Computed values

crystal & space group & case & theory & remark & result \\
\hline
hexagonal tantalum(III) nitride (TaN) & No. 189 & He interstitial migration, ∥ [001], fastest axis & PBEsol + harmonic transition-state theory on rescaled r2SCAN geometries and vibrations & not checked against measurements; most of the impurity would be trapped at vacancies, so a measured diffusivity would be lower & log10 of the diffusivity in m²/s (100 °C) -8.1; log10 of the diffusivity in m²/s (400 °C) -7.5; log10 of the diffusivity in m²/s (800 °C) -7.3; activation energy of diffusion (Arrhenius slope at 400 °C) 0.09 eV; log10 of the diffusion prefactor D0 in m²/s (400 °C) -6.8 \\
AlH(N(CH3)3)* on Al-terminated NiAl(100) & - & - & rev-vdW-DF2 & - & net Bader charge on the adsorbate -0.41 e; work function change on adsorption (one adsorbate per 1.0 nm²) -1.60 eV; highest harmonic wavenumber of the adsorbate 3039 cm-1 \\